Simulation summary

HSE06 gives an oxygen–vacancy defect pair (OAs–VGa) in zinc-blende GaAs (charge -1, spin 1/2, about Cs symmetry, nucleus: O with 3 Ga at 2.00 Å, part of the defect, 4.35 Å from the atom with the most spin) a Fermi contact hyperfine coupling a_iso of ¹⁷O of 0.02 MHz, an A_dip(¹⁷O) (A∥ = A_iso + 2A_dip) of -0.25 MHz, a quadrupolar coupling constant χ of oxygen-17 of 7.65 MHz, a quadrupolar asymmetry parameter η_Q of 0.04, a Voronoi spin population of the atom of 0.002 electrons and a N_p↑ − N_p↓ in the atom's PAW sphere of 0.001 electrons.